Computed values

Q: What does r²SCAN + Landauer transport give for the Ag impurity in a Σ3 [1-10](112) symmetric tilt boundary of FCC Ir (substituting for Ir, 5.52 solute atoms per nm²) (remark: this method missed its lab check on pure metals' clean boundaries; may not be converged)?
A: The impurity-induced excess boundary resistance (resistance × area) is 0.213 fΩ m², the resistance–area product (RA) is 0.788 fΩ m², the mean probability of electron backscattering at the interface is 61.2 % and the area-normalized Landauer conductance is 0.7765 ×10¹⁵ S/m².